First-principles data

## interstitial Si near the interface of SiO2 on Si(001) (model 3), 0.2 Å into the amorphous SiO2 from interface 1, bonded to 2 O + 2 Si at charge +2, bonded to 1 O + 2 Si at charge 0, Fermi level at the VBM of Si, against Si
HISS results
remark: one site in one model; not checked against measurements
formation energy of the defect with charge q = +2: 2.52 eV
formation energy of the defect with charge q = 0: 2.43 eV